DFT results

[r2SCAN on HSE06 geometries] cubic yttrium sesquioxide, Zn atom occupying an Y lattice site, charge +2, spin 3/2, on the Y site with 6 O at a mean 2.28 Å, about C3 symmetry, nucleus: O with 4 Y at 2.24 to 2.35 Å, 2.73 Å from the atom with the most spin, mean of 3 alike (remark: a lower, rearranged state exists; the ground state is unsure): quadrupole coupling eQVzz/h of ¹⁷O = -2.16 MHz, net spin on the atom (in its Voronoi cell) = 0.107 electrons
[DFT-r2SCAN] amorphous In-Ga-Zn-O (In:Ga:Zn = 2:1:1), Zn atom (bonded to 4 O at 1.95 to 2.05 Å), defect-free quenched configuration #8 (remark: such values missed their lab check; a learned potential made the glass): quadrupole coupling C_Q of ⁶⁷Zn = 21.7 MHz, field-gradient asymmetry η = 0.53
[r2SCAN+rVV10] amorphous SiBCN with 8% H (modelled as Si28B24N54C8H10), reaction B-N + HBr → B-Br + H-N of one molecule with one B-N bond, at one 1.47 Å bond picked for a low product, with the attacked B bonded to 3 N, and the leaving N to 3 B at angles of 96° and 118° to the bond, with the molecule beside it, before it reacts (remark: the glass is a bond-switching model): distance from the attacked B to the leaving N = 1.47 Å, distance from the attacked B to the molecule's Br = 3.98 Å, distance from the molecule's Br to the transferred H = 1.44 Å, distance from the leaving N to the transferred H = 3.89 Å
[PBEsol ΔSCF on r2SCAN+rVV10 geometries] amorphous Al₂O₃ with 7.2 OH groups/nm², N atom (bonded to 2 C and W; accepting an H bond from O) of intact adsorbed W(NtBu)2(NMe2)2, θ = 0.45 nm⁻² (remark: its lab check passed, but had no case like this; one small patch, and a learned potential made the glass; the surface is metastable, as it has a lower form; at best metastable, as a reacted form is lower): core-level N 1s binding energy (from the vacuum level of the adsorbate-free surface, calibrated to one measured line) = 402.98 eV